Fe₂P₂O₇ (C2/m), under uniaxial strain of +1% in the [010] direction by HSE -> magnetic moment 0.7 μB per atom